Calculated properties

When the exchange reaction MoCl<sub>4</sub>(g) + AlI<sub>3</sub>(g) → MoCl<sub>3</sub>I(g) + AlClI<sub>2</sub>(g) is calculated with PBE0-D3(BJ)//ωB97X-D3(BJ) (remark: not checked against measurements), the enthalpy change from reactants to products at 298 K is -16.2 kJ/mol.
When the gas-phase reaction Hf(MeCp)2(CH3)2 + HOSiH2OSiH2OH → Hf(OSiH2OSiH2OH)(MeCp)(CH3)2 + MeCpH (second reactant: a molecular model of a pair of neighbouring silanols; surface modeled: silica; MeCpH: 1-methylcyclopentadiene) is calculated with PBE0-D3(BJ)//ωB97X-D3(BJ) (remark: not checked against measurements; the new group bends back onto the metal, which a surface may not allow), the enthalpy change from reactants to products at 298 K is -17.7 kJ/mol.
When the exchange reaction SiH(CH<sub>3</sub>)<sub>3</sub>(g) + Al(CH<sub>3</sub>)<sub>3</sub>(g) → Si(CH<sub>3</sub>)<sub>4</sub>(g) + AlH(CH<sub>3</sub>)<sub>2</sub>(g) is calculated with PW6B95-D3(BJ)//ωB97X-D3(BJ) (remark: not checked against measurements), the enthalpy change from reactants to products at 298 K is -0.9 kJ/mol.
We ran PW6B95-D3(BJ)//ωB97X-D3(BJ) on the exchange reaction InF<sub>3</sub>(g) + Si<sub>2</sub>H<sub>6</sub>(g) → InHF<sub>2</sub>(g) + SiH<sub>3</sub>SiH<sub>2</sub>F(g) (remark: not checked against measurements) and found that its enthalpy change from reactants to products at 298 K is -101.9 kJ/mol.
We ran CCSD(T)//PBE0-D3(BJ) on the gas-phase reaction CoBr2 + H2 → CoHBr + HBr (remark: not checked against measurements) and found that its reaction enthalpy change, ΔH<sub>rxn</sub> (298 K) is 156.3 kJ/mol.
We ran CCSD(T)//ωB97X-D3(BJ) on the gas-phase formation of Sn(SiHCl<sub>2</sub>)Cl<sub>3</sub> and HCl from SnCl<sub>4</sub> and SiH<sub>2</sub>Cl<sub>2</sub> by silylation (remark: not checked against measurements) and found that its enthalpy change from reactants to products at 298 K is 49.0 kJ/mol.
We ran ωB97M-V//ωB97X-D3(BJ) on the gas-phase formation of Zn(SiH<sub>3</sub>)(CH<sub>3</sub>) and CH<sub>4</sub> from Zn(CH<sub>3</sub>)<sub>2</sub> and SiH<sub>4</sub> by silylation (remark: not checked against measurements) and found that its enthalpy change from reactants to products at 298 K is -35.7 kJ/mol, its reaction free energy ΔG at 100 °C and 1 bar is -35.5 kJ/mol, its reaction free energy ΔG at 200 °C and 1 bar is -35.3 kJ/mol, its reaction free energy ΔG at 300 °C and 1 bar is -35.0 kJ/mol and its reaction free energy ΔG at 400 °C and 1 bar is -34.7 kJ/mol.
We ran r²SCAN-D4//ωB97X-D3(BJ) on the gas-phase ligand exchange Ni(CH2CHCH2)Cp + AlI3 → NiCpI + Al(CH2CHCH2)I2 (remark: not checked against measurements) and found that its enthalpy change from reactants to products at 298 K is 65.9 kJ/mol.
We ran ωB97M-V//PBE0-D3(BJ) on the gas-phase reaction Ti(OiPr)4 + SiH4 → TiH(OiPr)3 + SiH3(OiPr) (remark: not checked against measurements) and found that its reaction enthalpy change, ΔH<sub>rxn</sub> (298 K) is 63.0 kJ/mol, its free energy change ΔG for the reaction at 298 K, 1 bar is 44 kJ/mol, its free energy change ΔG for the reaction at 500 K, 1 bar is 31 kJ/mol and its free energy change ΔG for the reaction at 700 K, 1 bar is 16 kJ/mol.
We ran CCSD(T)//PBE0-D3(BJ) on the gas-phase reaction TaI3 → TaI2 + I (remark: not checked against measurements; a ground state's spin is unsure) and found that its molar enthalpy of reaction at 298 K is 317.7 kJ/mol.
When the gas-phase reaction CH3CHCH2 → CH2CH + CH3 is calculated with RPBE//PBE0-D3(BJ) (remark: not checked against measurements), the molar enthalpy of reaction at 298 K is 387.6 kJ/mol.
We ran r²SCAN+rVV10//PBE0-D3(BJ) on the gas-phase reaction cyclo[C(CH2CH3)(SiI3)CHCHCHCH] → cyclo[CHCHCHCHCI(CH2CH3)] + SiI2 (remark: not checked against measurements) and found that its molar enthalpy of reaction at 298 K is 278.8 kJ/mol.
We ran ωB97M-V//PBE0-D3(BJ) on the gas-phase reaction MoHI2 → MoI + HI (remark: not checked against measurements) and found that its reaction enthalpy change, ΔH<sub>rxn</sub> (298 K) is 182.1 kJ/mol, its free energy change ΔG for the reaction at 298 K, 1 bar is 147 kJ/mol, its free energy change ΔG for the reaction at 500 K, 1 bar is 122 kJ/mol and its free energy change ΔG for the reaction at 700 K, 1 bar is 98 kJ/mol.
When the gas-phase reaction WCl5 + HOSiH2OSiH2OH → W(OSiH2OSiH2OH)Cl4 + HCl (second reactant: a molecular model of a pair of neighbouring silanols; surface modeled: silica) is calculated with r²SCAN-D4//ωB97X-D3(BJ) (remark: not checked against measurements; the new group bends back onto the metal, which a surface may not allow; strong spin-orbit coupling is left out), the enthalpy change from reactants to products at 298 K is -77.3 kJ/mol.
We ran PBE0-D3(BJ) on the gas-phase reaction La(OtBu)3 + NH3 → La(NH2)(OtBu)2 + tBuOH (remark: not checked against measurements) and found that its reaction enthalpy change, ΔH<sub>rxn</sub> (298 K) is 90.0 kJ/mol and its reaction entropy at 298 K and 1 bar is 50 J/(mol K).
When the gas-phase reaction Rh(acac)3 + NH3 → Rh(NH2)(acac)2 + Hacac (acac: acetylacetonato) is calculated with ωB97M(2)//PBE0-D3(BJ) (remark: not checked against measurements), the reaction enthalpy change, ΔH<sub>rxn</sub> (298 K) is 157.0 kJ/mol.